| crystal | space group | system | functional | result |
|---|---|---|---|---|
| SnGe3C4 | - | nanosheet | PBEsol | mean distance to the nearest neighbour 1.892 Å; height between the outermost atoms 0.000 Å; lattice constant a 6.633 Å; mean distance from Ge to its 3 nearest neighbours 1.884 Å; mean distance from Sn to its 3 nearest neighbours 2.011 Å |
| HfSSe | P3m1, No. 156 | chlorine-on-selenium substitution, 1 in 9 | PBE+D3(BJ) | substitution energy -0.7 eV |
| SnGeO4 | Cmmm | (010) surface, 6.6 Å film | PBEsol | mean distance to the nearest neighbour 1.924 Å; distance between the film's outermost nuclei 6.034 Å; shortest distance between two atoms 1.838 Å |
| antifluorite Li2Se | Fm-3m | (111) surface, 13.7 Å film | PET-MAD-S 1.6 (machine-learned potential) | surface energy 0.4 J/m2 |